First-principles data

With HSE06, we obtain for Mg2Sn2AsP3 (No. 5) a computed direct gap E_g^dir of 1.92 eV. With HSE06, we obtain for Mg3InP3 (No. 160) a computed direct gap E_g^dir of 1.85 eV, a computed band gap with SOC of 1.82 eV, a ρ of 2.89 g/cm³ and an energy relative to competing phases of 57 meV per atom. With HSE06, we obtain for BaSr3OTe3 (No. 129) a computed direct gap E_g^dir of 2.32 eV. Calculations on Cd4BeSe5 (I-4) with HSE06 yield a computed direct gap E_g^dir of 1.97 eV. Calculations on Ge2Si5As5 (No. 10) with r2SCAN0 yield a computed direct gap E_g^dir of 2.57 eV, a ρ of 3.74 g/cm³ and an energy relative to competing phases of 31 meV per atom. With HSE06, we obtain for GeSi (No. 166) a computed direct gap E_g^dir of 1.56 eV, a computed band gap with SOC of 0.93 eV, a ρ of 3.91 g/cm³ and an energy relative to competing phases of 12 meV per atom. In the lab, Si0.5Ge0.5 (alloy, amorphous) shows an optical gap of 1.43 eV (film, hydrogenated a-Si,Ge:H, about 50 at.% Ge, magnetron sputtered, Tauc plot). Calculations on PdSiSe3 (No. 12) with HSE06 yield a computed direct gap E_g^dir of 2.08 eV. Calculations on Mg5Sn3(CN2)2N6 (No. 166) with HSE06 yield a computed direct gap E_g^dir of 3.38 eV.